Computed values

| crystal | case | theory | remark | Ga 2p3/2 XPS peak position on a binding-energy scale zeroed at the adsorbate-free surface's vacuum level and calibrated with one measured line [eV] |
|---|---|---|---|---|
| bare amorphous InGaZnO4 | surface Ga atom (bonded to 4 O, and to O of the adsorbate; 1.6 Å below the adsorbate-free surface's top heavy atom) beside reacted H2O (split into OH (on Ga and In) and H (on O)), coverage 0.86 per nm² | PBEsol ΔSCF on r2SCAN+rVV10 geometries | its lab check passed, but had no case like this; one small patch, and a learned potential made the glass; its calibration, in a metal, may not carry over; other products may be lower | 1123.74 |